First-principles data

crystal, case, theory, remark, C_Q(¹⁷O) [MHz]
In-Zn-O in the amorphous phase (In:Zn at. ratio 1:3), "O atom (bonded to 2 In and 2 Zn; 3.15 Å from the defect) at interstitial H (charge -1; as a hydroxyl; nearest metals Zn at 2.2 Å, In at 2.4 Å, Zn at 2.5 Å, In at 2.6 Å and Zn at 2.6 Å)", HSE06 on r2SCAN geometries, "such values missed their lab check; a learned potential made the glass; it may ionize in a larger cell; metals trap two of the electrons, and in HSE06 such forms are almost never as stable as charge +1; includes a lasting rearrangement of the glass", 3.65
In-Ga-O in the amorphous phase (In:Ga at. ratio 1:1), "O atom (bonded to 3 In and 1 Ga; 3.53 Å from the defect) at interstitial H (charge -1; as a hydroxyl; nearest metals In at 2.6 Å, In at 2.7 Å, Ga at 2.8 Å, In at 2.8 Å and In at 3.0 Å)", HSE06 on r2SCAN geometries, "such values missed their lab check; a learned potential made the glass; the structure isn't a minimum in HSE06; metals trap two of the electrons, and in HSE06 such forms are almost never as stable as charge +1; includes a lasting rearrangement of the glass", 2.47
"a-InGaZnO₄ (low density, 4.75 g/cc)", "O atom (bonded to 1 In and 2 Ga; 3.77 Å from the defect) at interstitial H (charge +1; as a hydroxyl; nearest metals Zn at 2.4 Å, In at 2.5 Å, Zn at 2.6 Å, Ga at 3.3 Å and Ga at 3.7 Å)", HSE06 on r2SCAN geometries, such values missed their lab check; a learned potential made the glass, 6.11
amorphous oxide with a metal composition of In:Ga:Zn = 2:3:1, "O atom (bonded to 1 In, 2 Ga and 1 Zn at 1.85 to 2.30 Å), quenched structure 2, no defects", HSE06 on r2SCAN geometries, such values missed their lab check; a learned potential made the glass, -2.53